Computed values

B7NP6 in I-4m2 by DFT-HSE06 => heat of formation -0.39 eV per atom
ZnAg2Au in I4/mmm by TM => heat of formation -0.09 eV per atom